DFT results

gas-phase reaction of TaBr$_{5}$ with (CH$_{3}$)$_{3}$CNH$_{2}$ to form Ta((CH$_{3}$)$_{3}$CNH)Br$_{4}$ by proton transfer and HBr elimination / ωB97X-D3(BJ) / r_Ta–N (new bond in product 1) 1.90 angstrom / BO_Mayer(Ta–N) of the new bond in product 1 1.40 / Hirshfeld stockholder charge on the first product's tantalum atom 0.56 e / H–Br internuclear separation for the new bond in the second-listed product 1.42 angstrom / MBO of the newly formed H–Br bond in product 2 0.99